[r2SCAN+rVV10] bare W(110) slab, inhibitor layer of trimethylamine (bound by NMe3 → C3H8N* + ½ H2), in-plane cell area 1.48 nm², areal density of 0.7 molecules/nm²: mean nitrogen-tungsten bond length to the surface = 2.23 angstrom, mean carbon-tungsten bond length to the surface = 2.45 angstrom, average Bader partial charge of the largest surface-bound fragment of a molecule = -0.48 e, change in cell dipole moment relative to the uninhibited surface, positive with the positive end outward = 0.68 e Å